First-principles data

Compound	Space group	Case	Method	Remark	⟨v_F⟩ [×10⁵ m/s]
orthorhombic intermetallic ScPtGa	Pnma, orthorhombic	r2SCAN structure, axes b < a < c	LAK	-	6.15
WAl12	Im-3	r2SCAN structure	HSE06	-	7.02
D024 ZrPt3	P6_3/mmc, hexagonal	r2SCAN structure	r²SCAN	-	5.92
orthorhombic CaGe (calcium germanide)	Cmcm, orthorhombic	r2SCAN structure, axes c < a < b	PBEsol	-	5.10
L10 PtHg	-	r2SCAN structure	r²SCAN	-	12.1
hexagonal SrPtAs (strontium platinum arsenide)	P6_3/mmc, hexagonal	r2SCAN structure	PBEsol	-	6.54
hexagonal intermetallic ScAuAl	P-62c, hexagonal	r2SCAN structure	HSE06	-	5.36
hexagonal intermetallic LaZn5	P6/mmm, hexagonal	r2SCAN structure	r²SCAN+SOC	-	6.54
orthorhombic intermetallic ScCd7	Cmcm, orthorhombic	r2SCAN structure, axes a < c < b	r²SCAN	-	6.69
bcc K	-	r2SCAN structure	HSE06	-	9.05
tetragonal Pt5SiSb	P4/mmm, tetragonal	r2SCAN structure	r²SCAN+SOC	-	4.30
tetragonal Nb5Cu4Si4 (niobium copper silicide)	I4/m, tetragonal	r2SCAN structure	PBEsol	-	3.46
trigonal SrAl2H2 (strontium aluminum hydride)	P-3m1, trigonal	r2SCAN structure	HSE06	its Fermi surface is small, so slight doping could change this greatly	4.84
shandite-type Rh3Pb2Se2	-	r2SCAN structure	PBEsol	-	3.61
orthorhombic intermetallic LaAuAl	Pnma, orthorhombic	r2SCAN structure, axes b < c < a	LAK	-	3.59
monoclinic intermetallic BaZn2	C2/c, monoclinic	r2SCAN structure, axes c < b < a	LAK	in the main functional it relaxed into a higher symmetry	5.69